First-principles data

According to r2SCAN+rVV10, the etch step (*O)2SiF2 + CF4(g) → (*O)SiF3 + *OCF3 (CF4 breaking the Si-O back bond) on α-quartz SiO2(0001) with 9.7 geminal silanols per nm² (1.44 nm² cell) (remark: so low a frequency is only rough) has a lower bound on the imaginary frequency of the transition state of 124 cm⁻¹.